According to PBEsol, the band of the symmetric Si-C stretch of CH3 bonded to Si (mixed with the symmetric Si-O stretch of O bonded to two Si; one mode per cell) at the reacting site before the step O-SiMe3* + InMe3 → O-InMe2* + SiMe4 (earlier: SiMe3(NMe2) binds at O-H and loses NMe2 as HNMe2) on α-cristobalite SiO2(101) slab bearing 4.9 single silanols (≡Si-OH) per square nanometer of surface (1.6 nm² cell) (remark: not checked against measurements; less sure, as it couples to atoms that were held; rough, from few k-points) has an integrated IR absorption intensity per cell, summed over both in-plane polarisations of 1.1 km/mol.
According to PBEsol, the band of the bend of OH bonded to Al and In (the higher in wavenumber of 2 such; one mode per cell) at the reacting site after the step O-AlCl2* + H2O → O-AlCl(OH)* + HCl (earlier: AlCl3 monomer binds at O-H and loses Cl as HCl) on amorphous InGaZnO4 with 6.9 OH per nm² (1.2 nm² cell) (remark: not checked against measurements; one small patch, and a learned potential made the glass; the product may have lower forms; rough, from few k-points) has an integrated IR absorption intensity per cell, summed over both in-plane polarisations of 66 km/mol.
According to rev-vdW-DF2, the band of the O-H stretch of OH bonded to Ge (one mode per cell) at the reacting site after the step O-H* + Hf(NEtMe)4 → O-Hf(NEtMe)3* + HNEtMe on OH/H-terminated Ge(100)-(2×1) (one of each per dimer, all OH on the same side of the dimer row) (1.3 nm² cell) (remark: not checked against measurements; the product may have lower forms) has an IR intensity per cell from the dynamic dipole normal to the surface of 4.1 km/mol.
At the r²SCAN+rVV10 level, the band of the bend of NH bonded to two Si (the lower in wavenumber of 2 such; one mode per cell) at the reacting site before the step N-H* + Ru(EtCp)(dmpd) → N-Ru(EtCp)* + Hdmpd (dmpd = 2,4-dimethylpentadienyl) on (0001) surface of β-Si3N4 bearing 6.0 NH2 and 6.0 NH per square nanometer (1.5 nm² cell) (remark: not checked against measurements; less sure, as it couples to atoms that were held) shows an IR intensity per cell from the dynamic dipole normal to the surface of 0.1 km/mol.
At the PBEsol level, the band of the bend of SiH bonded to three Si (8 modes per cell) at the reacting site before the step Si-H* + Mo(NtBu)2(NMe2)2 → Si-Mo(NtBu)2(NMe2)* + HNMe2 on Si(100)-(2×1)-H phase with all dimers doubly occupied as H–Si–Si–H (1.2 nm² cell) (remark: not checked against measurements; rough, from few k-points) shows an integrated IR absorption intensity per cell, summed over both in-plane polarisations of 2300 km/mol.
At the rev-vdW-DF2 level, the band of the O-H stretch of hydrogen-bonded OH bonded to two Al (one mode per cell) at the reacting site before the step O-H* + O-SiMe2(NMe2)* → (O)2SiMe2* + HNMe2 (earlier: SiMe2(NMe2)2 binds at O-H and loses NMe2 as HNMe2) on (0001)-oriented α-Al2O3 with a hydroxylated surface (15.3 bridging OH sites/nm²) (1.4 nm² cell) (remark: not checked against measurements) shows an IR intensity per cell from the dynamic dipole normal to the surface of 480 km/mol.
According to rev-vdW-DF2, the band of the symmetric Ru-N stretch of N bonded to two C and two Ru (mixed with the motion of the slab's own bonds; one mode per cell) at the reacting site before the step NMe2* → NMe* + CH3* (earlier: NMe2 is adsorbed alone) on clean Ru(0001) surface (1.0 nm² cell) (remark: not checked against measurements) has an IR intensity per cell from the dynamic dipole normal to the surface of 1.4 km/mol.
According to rev-vdW-DF2, the band of the skeletal bend at N bonded to two C, Hf and Ir (mixed with the Hf-N stretch of N bonded to two C, Hf and Ir; the higher in wavenumber of 2 such; one mode per cell) at the reacting site after the step Hf(NMe2)4 → Hf(NMe2)3* + NMe2* on clean Ir(111) surface (1.0 nm² cell) (remark: not checked against measurements; the product may have lower forms) has an IR intensity per cell from the dynamic dipole normal to the surface of 0.1 km/mol.
At the rev-vdW-DF2 level, the band of the Hf-O stretch of OH bonded to two Hf (mixed with the bend of OH bonded to two Hf; the higher in wavenumber of 2 such; one mode per cell) at the reacting site before the step O-H* + O-Hf(OH)3* → (O)2Hf(OH)2* + H2O (earlier: HfCl4 binds at O-H and loses Cl as HCl, then H2O replaces the grafted group's Cl with OH, releasing HCl (three times)) on hydroxylated m-HfO2(-111) with 2.3 terminal and 2.3 bridging OH groups per nm² (1.3 nm² cell) (remark: not checked against measurements; less sure, as it couples to atoms that were held) shows an IR intensity per cell from the dynamic dipole normal to the surface of 26 km/mol.
According to r²SCAN+rVV10, the band of the symmetric N-H stretch of weakly hydrogen-bonded NH2 bonded to Al (2 modes per cell) at the reacting site before the step N-H* + N-Hf(NH2)3* → (N)2Hf(NH2)2* + NH3 (earlier: HfCl4 binds at N-H and loses Cl as HCl, then NH3 replaces the grafted group's Cl with NH2, releasing HCl (three times)) on AlN(10-10), with one NH2 on each top Al and one H on each top N (0.9 nm² cell) (remark: not checked against measurements) has an IR intensity per cell from the dynamic dipole normal to the surface of 13 km/mol.
According to rev-vdW-DF2, the band of the antisymmetric C-H stretch of CH3 bonded to three Mo (the higher in wavenumber of 2 such; one mode per cell) at the reacting site after the step NMe2* → NMe* + CH3* (earlier: NMe2 is adsorbed alone) on clean Mo(110) surface (1.1 nm² cell) (remark: not checked against measurements; the product may have lower forms) has an IR intensity per cell from the dynamic dipole normal to the surface of 0.4 km/mol.